Calculated properties

* Si(100)-(2×1):H with H–Si–Si–H dimers, C atom (in C11H21O2; bonded to 4 C; one of 2 alike) of reacted 2,2,6,6-tetramethyl-3,5-heptanedione (enol) (turned into C11H21O2 (with H from the slab, on Si)), coverage 0.42 per nm²: PBEsol ΔSCF on r²SCAN+rVV10 geometries (remark: not checked against measurements; other products may be lower) core-level C 1s binding-energy shift (relative to C bonded to 4 C in gaseous Hthd, a mean over 2 such atoms) -1.34 eV
* amorphous In-Zn mixed oxide with a molar In-to-Zn ratio of 5:1, O atom (neighbours In at 2.10 Å (which has 5 O), In at 2.13 Å (6 O), In at 2.25 Å (6 O), In at 2.42 Å (5 O); 3.06 Å from the defect) at an O vacancy with one H 3.6 Å away (charge 0; as H on metal; the missing O was bonded to 4 In; the metals nearest to the vacant site are In at 2.0 Å, In at 2.2 Å, In at 2.4 Å, In at 2.5 Å and In at 3.5 Å): HSE06 on r²SCAN geometries (remark: a learned potential made the glass; it may ionize in a larger cell; this form is never the stable one in HSE06) s-orbital spin population in the atom's PAW sphere 0.006 electrons, n$_p$↑ − n$_p$↓ within the atomic PAW sphere 0.036 electrons
* FE Hf$_{0.5}$Zr$_{0.5}$O$_2$(111) (Pca2_1) between (111)-oriented platinum plates with no voltage across them, 6 cation planes thick, ordered alloy, fcc Pt strained to fit the film, abrupt single-domain model, polarization counted from cubic fluorite, with Al in place of all the outermost cations and 1/2 O removed for each outermost cation at its top interface, polarized away from the top interface, planes counted from the interface that the polarization points away from: r²SCAN+rVV10 (remark: not checked against measurements; an electrode reconstructed) mean Bader charge per cation in cation plane 1 2.46 e, mean Bader charge per cation in cation plane 2 2.67 e, mean Bader charge per cation in cation plane 3 2.67 e, mean Bader charge per cation in cation plane 4 2.67 e, mean Bader charge per cation in cation plane 5 2.67 e, mean Bader charge per cation in cation plane 6 2.58 e
* AlN(0001) with 3/4 ML of F (1 ML = one per top-layer Al atom), N atom (bonded to 2 C and Hf, and to Al of the surface; one of 2 alike) of intact adsorbed Hf(NMe2)4, coverage 1.00 per nm²: PBEsol ΔSCF on r²SCAN+rVV10 geometries (remark: not checked against measurements; the slab has an unscreened polarization field; partly dissociated, with a bond stretched by over 18%; a bond of the surface opens) N 1s BE shift from N attached to 2 C and one Hf in TDMAHf vapor 1.61 eV
* β-Si3N4(0001) with 6.0 NH2 and 6.0 NH per nm², etch step (*N)2SnF2 + HF(g) → (*N)SnF3···*NH (HF adding across the Sn-N back bond; once the site has reacted with 1 HF; Sn in place of the reacting Si atom; the site also has a dative bond to *NH2), 1.50 nm² cell: RPBE//r²SCAN+rVV10 (remark: not checked against measurements) energy change on adsorption of the intact reactant (negative if bound) -0.45 eV, relative energy of the product (separated reactants = 0) -0.19 eV
* the reaction Co(acac)2(g) + 5/3 (CH3)2NNH2(g) → Co(s) + 5/3 CH3NCH2(g) + 5/3 HCN(g) + 4 CO(g) + 13/3 CH4(g), acac: acetylacetonate: ωB97M(2) with measured sublimation enthalpies (remark: the same calculation in ωB97M-V missed its lab check) ΔH$_r$ at 298 K 2.32 eV
* zircon-type HfSiO$_4$, vacancy-silicon pair (Va$_\text{O}$–Si$_\text{Hf}$), in its lowest form at each charge: r²SCAN (remark: not checked against measurements) relaxation volume in charge state +2 with the Fermi level at the valence band maximum -10.5 Å3, ΔV$_{rel}$ (q = +2, E$_F$ = E$_C$) -2.6 Å3, biaxial strain coefficient of the formation energy ((001) plane, tensile strain positive) in charge state +2, Fermi energy at the valence-band maximum 388 meV/%, dE_f/dε for uniaxial stress ∥ [100] (ε > 0 in tension, q = +2, E$_F$ = E$_{VBM}$, min. over orientations) 70 meV/%, maximum strain derivative of the defect formation energy over orientations, uniaxial tension along [100], charge state +2, Fermi level at the VBM 298 meV/%
* reaction Cu(P(CH3)3)(acac)* → Cu(CH3C(O)CHC(CH2)O)(P(CH3)3)* + H* on Al-terminated θ-CuAl2(001) precovered with 1.6 acac per nm², 1.83 nm² cell, acac: acetylacetonate: optB88-vdW//rev-vdW-DF2 (remark: the same calculation in rev-vdW-DF2 missed its lab check on clean surfaces' barriers; the surface itself rearranges; any barrier to entering the layer is left out) transition-state energy referenced to the vapor-phase reactant -2.41 eV
* diamond-cubic Ge, lithium interstitial defect, at the measured lattice, charge +1, Td symmetry: HSE mean Li–Ge distance over 4 neighbors of the defect Li atom in a 64-site cell with one k-point 2.532 Å
* gaseous CHBr3, name: tribromomethane: binary-encounter-Bethe (BEB) theory on Hartree-Fock orbitals with an ωB97M-V threshold (remark: this method missed its lab check) maximum total electron ionization cross section σ$_{max}$ 13.6 Å²
* clean Ta(110), etch step SF6(g) → F (on 2 Ta) + 4 F (each on 3 Ta) + SF (on 4 Ta) (SF6 breaking its S-F bond), 1.23 nm² cell: rev-vdW-DF2//r²SCAN+rVV10 (remark: not checked against measurements) activation energy E$_a$, referenced to the adsorbed state 0.02 eV, E$_{TS}$ relative to the separated reactants -0.16 eV, reverse barrier 15.06 eV, effective barrier, defined as the largest rise from any state to a later state 0.02 eV
* clean Cu(110), surface Cu atom (bonded to 11 Cu, and to Al of the adsorbate; 1.1 Å below the adsorbate-free surface's top heavy atom) beside the adsorbed product of the step AlMe3 → AlMe2* + Me*, coverage 0.93 per nm²: r²SCAN ΔSCF on r²SCAN+rVV10 geometries (remark: its lab check passed, but had no case like this; the product may have lower forms) Cu 2p3/2 binding energy (referenced to the Fermi level, calibrated to one measured line) 932.95 eV, Cu 2p3/2 relative binding energy (substrate line set to zero) 0.15 eV, Cu 2p3/2 core-level shift excluding final-state screening, relative to the same line of the substrate 0.25 eV, Cu 2p3/2 core-level shift from the substrate line (final-state part only) -0.10 eV
* the reaction MoHCp(CO)3* → MoH(cyclo[CCHCHCHCH])(CO)3* + H* on Mo(110) precovered with 9.1 CO per nm², 1.75 nm² cell: harmonic transition-state theory on RPBE//rev-vdW-DF2 (remark: the barrier may be too high, as the path starts above the reactants' lowest state; a lower path, on which other bonds change too, may exist; may be too fast, as any rise to the separated fragments isn't counted) decadic logarithm of the forward rate coefficient in s⁻¹ at 200 °C -19.4, decadic logarithm of the forward rate coefficient in s⁻¹ at 300 °C -13.6, decadic logarithm of the forward rate coefficient in s⁻¹ at 400 °C -9.6
* zinc-blende GaAs, vacancy-sulfur pair (Va$_\text{Ga}$–S$_\text{As}$), net spin 1 μB at charge -1 and 0 μB at charge -2: r²SCAN + one-dimensional multiphonon theory with HSE06 coupling (remark: other routes probably dominate; such values missed their lab check badly, and real capture can be far faster) σ$_n$(T = 300 K) for direct multiphonon capture of an electron at a defect of charge -1 1.6e-24 cm²
* gas-phase conversion of SiH$_2$F$_2$ to SiH$_3$F via protonolysis by H$_2$ with release of HF: ωB97X-D3(BJ) Si–F bond distance (reacting bond, first reactant) 1.59 Å, BO_Mayer(Si–F) of the reacting bond in reactant 1 1.12, Hirshfeld charge q_Si in reactant 1 0.53 e, hydrogen-hydrogen internuclear separation in the reacting bond of the second reactant 0.76 Å, Mayer bond order for the H-H bond of the second reactant that undergoes reaction 1.00
* H$_2$O$_2$-induced Ge–Si bond oxidation with F⁻ participation in aqueous medium for a cluster mimicking SiGe (GeH(OH)$_2$-SiH$_3$), 3 further explicit waters, etchant at 1 mol/L, its parts already together, multistep oxidation: B3LYP-D4/C-PCM (remark: this method missed its lab check; ωB97M-V's barriers for Ge and SiGe are far above those from measured etch rates) Gibbs free energy increase at 25 °C between the two points that define the ωB97M-V barrier 54.0 kJ mol⁻¹
* amorphous Ga-Zn mixed oxide with a molar Ga-to-Zn ratio of 1:5, Zn atom (bonded to 4 O; 3.40 Å from the defect) at interstitial H (charge -1; as H on metal; nearest metals Zn at 1.6 Å, Zn at 1.8 Å, Zn at 3.0 Å, Zn at 3.0 Å and Zn at 3.2 Å): HSE06 on r²SCAN geometries (remark: such values missed their lab check; a learned potential made the glass; usually not the lowest form at this charge; the sign means little, as η is near 1) ⁶⁷Zn C_Q -25.7 MHz
* OH⁻-mediated Ge–Si bond scission in the SiGe model cluster Ge(SiH$_3$)(OH)$_2$-SiH$_3$ in water, 1 further explicit water, etchant at 1 mol/L, associative path: ωB97M-V/C-PCM//B3LYP-D4 (remark: this method missed its lab check; with so few waters the separated reactants lie too high, so the etchant seems too reactive) ΔG$_{RC}$ relative to isolated reactants (T = 25 °C) -22.1 kJ mol⁻¹, free energy of TS1 (Ge–O formation with H transfer) relative to the isolated reactants at 25 °C -5.8 kJ mol⁻¹, Gibbs free energy of the first intermediate (adduct) relative to the separated reactants at 25 °C -12.0 kJ mol⁻¹, ΔG$_{TS2}$ relative to the free reactants (Ge-Si breaking, T = 25 °C) 28.2 kJ mol⁻¹, Gibbs free energy of the second intermediate (bond cleaved, new group on the central atom) relative to the separated reactants at 25 °C 18.6 kJ mol⁻¹, Gibbs free energy of TS3 (H transfer) relative to the separated reactants at 25 °C 29.1 kJ mol⁻¹
* reaction H2* + Cl* → HCl* + H* on Si-terminated PtSi(011) (axes b < a < c) precovered with 6.3 Cl per nm², 1.58 nm² cell: harmonic transition-state theory on r²SCAN+rVV10//rev-vdW-DF2 (remark: the same calculation in rev-vdW-DF2 missed its lab check on clean surfaces' barriers; the surface itself rearranges) log10 of the reverse rate constant in s⁻¹ at 300 °C, per site at unit coverages 5.0
* the reaction Mo(NH2)I2* + H* → Mo(NH2)I* + HI* on Mo/N-terminated β-Mo2N(001): harmonic transition-state theory on r²SCAN+rVV10//rev-vdW-DF2 (remark: the same calculation in rev-vdW-DF2 missed its lab check on barriers; the program warned about an electronic state; no saddle, and the path may rise further) base-10 logarithm of the per-site forward rate constant in s⁻¹ at 200 °C and unit coverages -8.7, base-10 logarithm of the per-site forward rate constant in s⁻¹ at 300 °C and unit coverages -4.7, base-10 logarithm of the per-site forward rate constant in s⁻¹ at 400 °C and unit coverages -1.8, log10 of the reverse rate constant in s⁻¹ at 300 °C, per site at unit coverages 13.1
* amorphous In-Ga mixed oxide with a molar In-to-Ga ratio of 2:1, O atom (bonded to 4 In; 2.97 Å from the defect) at an O vacancy holding one H (charge +1; as H on metal; the missing O was bonded to 4 In; nearest metals In at 2.0 Å, In at 2.3 Å, In at 2.4 Å, In at 2.5 Å and In at 3.3 Å): r²SCAN (remark: such values missed their lab check; a learned potential made the glass; includes a lasting rearrangement of the glass) nuclear quadrupole coupling constant C_Q of ¹⁷O -3.43 MHz, asymmetry η$_Q$ of the quadrupole coupling tensor 0.68
* alpha-Al2O3 in R-3c, Zr on Al's site next to Zr on Al's site, charge -1, spin 1/2, about Ci symmetry, nucleus: O with 3 Al at 1.82 to 2.11 Å and 1 Zr at 2.15 Å, 2.15 Å from the atom with the most spin, mean of 2 alike: HSE ¹⁷O Fermi contact term -2.51 MHz, uniaxial hyperfine constant b of the oxygen-17 nucleus (A∥ = a + 2b) -3.92 MHz, ¹⁷O quadrupole coupling constant 2.84 MHz, asymmetry of the EFG tensor 0.59, atomic spin population (Voronoi partitioning) 0.045 electrons, N$_p$↑ − N$_p$↓ in the atom's PAW sphere 0.012 electrons
* monoclinic HfO2 in P21/c, Sc on Hf's site next to interstitial Li, charge +1, spin 1/2, about C1 symmetry, nucleus: O with 1 Li at 2.14 Å, 1 Sc at 2.19 Å and 2 Hf at 2.21 to 2.27 Å, with the most spin: HSE N$_p$↑ − N$_p$↓ in the atom's PAW sphere 0.642 electrons
* bixbyite In$_2$O$_3$ in Ia$\bar{3}$, #206, technetium at the indium position, on the In site with 6 O neighbours at a mean 2.19 Å, net spin 1 μB at charge +3 and 2 μB at charge +2: HSE06 + one-dimensional multiphonon theory (remark: other routes probably dominate; depends on where the coupling is taken; such values missed their lab check badly, and real capture can be far faster) σ$_n$(T = 300 K) for direct multiphonon capture of an electron at a defect of charge +3 4.9e-17 cm², σ$_n$(T = 150 K) for direct multiphonon capture of an electron at a defect of charge +3 3.9e-17 cm², σ$_n$(T = 450 K) for direct multiphonon capture of an electron at a defect of charge +3 6.9e-17 cm², electron capture coefficient C$_n$ at 300 K by direct multiphonon capture, initial charge state +3 1.2e-09 cm³/s, apparent activation energy for thermally activated electron capture, from σ$_n$(T) near 300 K, capture at charge +3 0.02 eV
* Co_i in amorphous ZnSnO$_3$, mean over cells' lowest sites: DD-PBE0 on r²SCAN geometries (remark: not checked against measurements; a learned potential made the glass; charge or spin leaves the guest in some cells; an electronic state is unsure; this method may prefer other sites) (3+/2+) level relative to the valence band maximum 1.54 eV
* Si dangling bond (backed by two N and one O) with added O near the interface of Si4O5N2 on Si(001), 4.1 Å into the amorphous Si4O5N2 from interface 1: HISS (remark: one site in one model; shallow levels aren't counted; a lower structure may be missing; the passivant also bonds to other atoms; its rebonding leaves an atom further out short of a bond) stable defect charge at E$_F$ − E$_V$ = 0, with E$_V$ that of Si 1 e, stable charge state at the Si CBM -1 e
* zinc-blende SiGe in F$\bar{4}$3m, #216, manganese at the silicon position, an ordered alloy, charge -2, spin 5/2, about Td symmetry, nucleus: Si with 4 Ge at 2.39 to 2.40 Å, 7.88 Å from the atom with the most spin, mean of 12 alike: HSE (remark: the isotropic part lacks core polarization) isotropic part of the ²⁹Si hyperfine tensor -0.52 MHz, silicon-29 dipolar hyperfine coupling constant (A∥ − A$_{iso}$)/2 -0.10 MHz
* Ta2C in P-3m1, interstitial Ru: PBEsol on r²SCAN geometries (remark: not checked against measurements) Ru defect formation energy (reference: elemental bulk Ru) 5.70 eV
* amorphous Ga-Zn mixed oxide with a molar Ga-to-Zn ratio of 1:1, O atom (neighbours Ga at 1.85 Å (which has 4 O), Zn at 1.93 Å (4 O), Zn at 2.09 Å (3 O), Zn at 2.13 Å (3 O); 3.22 Å from the defect) at an O vacancy (charge 0; the missing O was bonded to 1 Ga and 3 Zn; nearest metals Zn at 1.5 Å, Zn at 1.6 Å, Zn at 1.9 Å, Ga at 1.9 Å and Zn at 3.7 Å), 1 eV broadening, energy scale calibrated to ZnO's measured peak: r²SCAN with a full core hole (remark: such values missed their lab check; a learned potential made the glass) O K-edge absorption onset at a cross section of 0.25 Mb 532.12 eV, normalized first moment of the O K-edge XAS spectrum over 528–548 eV 538.85 eV, photon energy of the 1st of 3 absorption maxima at the oxygen K edge 534.1 eV, energy of the 2nd of 3 peaks in the O K-edge XANES 538.2 eV, energy position of peak 3 of 3 in the O K-edge absorption spectrum 542.8 eV
* HfO$_2$ with an interfacial layer of SiO$_2$ on Si$_{0.75}$Ge$_{0.25}$(001) strained to match silicon, Si dangling bond (backed by two Ge and one O) with added S (charge 0; spin moment 1 μB; 0.8 Å into the amorphous SiO2 from the Si0.75Ge0.25/SiO2 interface at the channel's lower face; nearest its centre are Si at 1.0 Å, S at 1.0 Å and O at 2.3 Å) in a stack: PBEsol on HSE06 geometries (remark: atoms' shifts narrowly missed their lab check; one small model of the interface; the alloy is an ordered stand-in) initial-state contribution to the defect-induced O 1s binding-energy shift of an atom 4.4 Å from the defect's center -0.09 eV, initial-state contribution to the defect-induced Hf 4f binding-energy shift of an atom 4.5 Å from the defect's center 0.00 eV, initial-state contribution to the defect-induced O 1s binding-energy shift of an atom 4.5 Å from the defect's center -0.15 eV, initial-state contribution to the defect-induced O 1s binding-energy shift of an atom 4.8 Å from the defect's center -0.18 eV, defect-induced Si 2p XPS binding energy shift in the initial-state approximation, averaged over 2 atoms located 4.8 Å from the center of the defect -0.07 eV
* aqueous-phase Si–N bond breaking by H$_3$PO$_4$ in silicon nitride modeled by the SiF$_3$-N(SiH$_3$)$_2$ cluster, 6 further explicit waters, etchant at 1 mol/L, associative path: r²SCAN-D4/SMD//B3LYP-D4 (remark: this method missed its lab check; the change with temperature is unreliable; ωB97M-V's Si-N barriers are far below those from measured etch rates) log10 of the Eyring rate constant per bond (s⁻¹) at 80 °C and 1 M etchant 6.3, log10 of the Eyring rate constant per bond (s⁻¹) at 160 °C and 1 M etchant 5.7
* H elimination from adsorbed AlH(CH$_3$)$_2$ to adsorbed Al(CH$_3$)$_2$ on Al-terminated RuAl(100) carrying 3.1 Cp/nm², 1.61 nm² cell: optB88-vdW//rev-vdW-DF2 (remark: this method puts whole depositions too far uphill; an adsorbed state may be short-lived) reaction energy with each species adsorbed separately 0.00 eV